DFT results

Task: estimate the r2SCAN+rVV10 result for the reaction HfCpCl3 → C5H4Cl3Hf* + H* (by C-H scission; HfCpCl3 = trichloro(cyclopentadienyl)hafnium) on clean Mo(110) surface (1.12 nm² of surface per supercell) (remark: other bonds change too).
Answer: dTS(C–H) of the bond cleaved in the reaction 1.50 Å and minimum possible magnitude of the transition state's imaginary frequency 1029 cm⁻¹